Calculated properties

Task: estimate the r2SCAN meta-GGA result for triclinic Cu23O12 in P-1, #2.
Answer: K0 89 GPa

Task: estimate the HSE06 hybrid DFT result for CuHg2Be2GaTe6 in P2221.
Answer: calculated band gap 1.48 eV